* Mg2InAl3O8 (space group Cm), -2.4% biaxial strain in the (100) plane: HSE06@PBE computed VBM–CBM gap 4.94 eV
* SnAsF (space group F-43m): r2SCANh (remark: doubtful: the run may have ended in a false, metastable or unconverged electronic or spin state) computed smallest direct gap 0.253 eV
* HfPt2CoSi4 (space group Pm): DFT-PBEsol density of states N(E) averaged over approximately EF ± 0.2 eV 0.369 states/eV per atom
* GaNbC2 (space group R3m): DFT-PBE mean atomic volume 13.8 A^3/atom
* Li2InPb (space group Fm-3m): DFT-PBE mean atomic volume 21.1 A^3/atom
* InScO3 (space group P3m1): SevenNet-l3i5 (machine-learned potential) enthalpy of formation -2.42 eV per atom
* LiNbO3-type NiTiO3: DFT-r2SCAN (remark: doubtful) hole effective mass (harmonic mean over directions) 4.015 m_0
* Hf2CN (space group C2/m): DFT (LDA) mean atomic volume 11.6 A^3/atom